Computed values

formula & case & theory & remark & result \\
\hline
wurtzite AlN & Os replacing Al (Os_Al), charge state -2, total spin 3/2, approximate point group C3v & DFT-HSE06 & - & total aluminum spin population 0.37 electrons; total nitrogen spin population 0.65 electrons; total osmium spin population 1.98 electrons \\
alpha-Al2O3 & Ga–vacancy defect pair (Ga_Al–v_Al), charge state 0, total spin 3/2, approximate point group C1 & DFT-HSE06 & a state with opposed spins is lower; the ground state is unsure & total aluminum spin population -0.04 electrons; total gallium spin population -0.01 electrons; total oxygen spin population 3.04 electrons \\